r²SCAN on r²SCAN+rVV10 geometries gives intact adsorbed imidazole on adsorbate-free Ru (0001) facet (surface concentration Γ = 0.99 nm⁻²) a work function with the adsorbate of 4.02 eV.

r²SCAN on r²SCAN+rVV10 geometries gives intact adsorbed AsH3 on pristine (001) facet of C54-type TiSi₂ (surface concentration Γ = 0.64 nm⁻²) (remark: the thin slab distorts; the surface is metastable, as it has a lower form; at best metastable, as a reacted form is lower) a work function with the adsorbate of 3.52 eV.

r²SCAN on r²SCAN+rVV10 geometries predicts that intact adsorbed PhSH on bare Cu(111) (coverage 1.14 per nm²) has a work function with the adsorbate of 3.83 eV.

r²SCAN on r²SCAN+rVV10 geometries predicts that intact adsorbed PH3 on Mo(110) surface with a 1/2 ML (2×1) oxygen overlayer in threefold sites (surface concentration Γ = 0.89 nm⁻²) has a work function with the adsorbate of 4.50 eV.

r²SCAN on r²SCAN+rVV10 geometries predicts that reacted SF6 (split into F3S (on Rh) and 3 × F (on Rh)) on adsorbate-free Rh (111) facet (surface concentration Γ = 1.01 nm⁻²) (remark: other products may be lower) has a work function with the adsorbate of 5.68 eV.

r²SCAN on r²SCAN+rVV10 geometries predicts that intact adsorbed InCl3 on pristine NiAl(110) (surface concentration Γ = 1.08 nm⁻²) has a work function with the adsorbate of 5.71 eV.

r²SCAN on r²SCAN+rVV10 geometries gives the adsorbed product of the step Me* → CH2* + H* (earlier: Me is adsorbed alone) on adsorbate-free Ir (111) facet (surface concentration Γ = 0.98 nm⁻²) (remark: the product may have lower forms) a work function with the adsorbate of 5.28 eV.

r²SCAN on r²SCAN+rVV10 geometries predicts that intact adsorbed SiHMe3 on pristine NiSi(010) in the Pnma setting with b as the smallest lattice parameter (surface concentration Γ = 0.89 nm⁻²) (remark: the thin slab distorts; the surface is metastable, as it has a lower form) has a work function with the adsorbate of 4.05 eV.

r²SCAN on r²SCAN+rVV10 geometries gives intact adsorbed 1,2,4-triazole on pristine TiN(100) (surface concentration Γ = 0.86 nm⁻²) a work function with the adsorbate of 2.71 eV.

r²SCAN on r²SCAN+rVV10 geometries gives intact adsorbed CO2 on pristine RuAl(110) (surface concentration Γ = 1.00 nm⁻²) a work function with the adsorbate of 5.23 eV.